| crystal | system | method | E_mix (reference: SnGePI and SnGePBr sheets of the same type) [meV/atom] |
|---|---|---|---|
| Sn2Ge2P2IBr | sheet | r²SCAN | 1.337 |